DFT results

Calculations on Pd2FeMn (P4/mmm, #123) with DFT (PBEsol) (remark: not the ground state) yield a mean density of states in a window of roughly ±0.2 eV centred on E_F of 1.067 states/eV per atom, an average Fermi velocity of 3.095 10⁵ m/s, a spin polarisation in the vicinity of the Fermi level of -66.24 % and a largest single-site spin moment (m_max) of 3.614 μB.

With PW91, we obtain for antifluorite SnMg2 a mean density of states in a window of roughly ±0.2 eV centred on E_F of 0.082 states/eV per atom.

Calculations on Ni3Pt3Fe2 (P4mm, #99) with DFT (PBE) yield a mean density of states in a window of roughly ±0.2 eV centred on E_F of 0.836 states/eV per atom, a spin polarisation in the vicinity of the Fermi level of -55.35 % and a largest single-site spin moment (m_max) of 3.063 μB.

With DFT (PBE), we obtain for YCa (Pm-3m, #221) (-1% uniaxial strain along [110]) a mean density of states in a window of roughly ±0.2 eV centred on E_F of 1.692 states/eV per atom, an average Fermi velocity of 2.276 10⁵ m/s, an E(ε) − E(0) of 0.243 meV/atom and a tension-positive uniaxial stress of -0.254 GPa.

With SCAN, we obtain for TaTiGe2 (Cmmm, #65) a mean density of states in a window of roughly ±0.2 eV centred on E_F of 0.467 states/eV per atom and an average Fermi velocity of 4.839 10⁵ m/s.

With LDA+SOC, we obtain for fcc In a mean density of states in a window of roughly ±0.2 eV centred on E_F of 0.415 states/eV per atom and an average Fermi velocity of 15.04 10⁵ m/s.

Calculations on AlInTi4N2 (P-6m2, #187) (+1.2% biaxial strain in the (11-20) plane) with DFT-LDA yield a mean density of states in a window of roughly ±0.2 eV centred on E_F of 0.493 states/eV per atom.

Calculations on InAs (P63/mmc) with DFT (PBE) yield a mean density of states in a window of roughly ±0.2 eV centred on E_F of 0.436 states/eV per atom, an average Fermi velocity of 7.455 10⁵ m/s and a ΔE relative to the WZ phase of 230.9 meV/atom.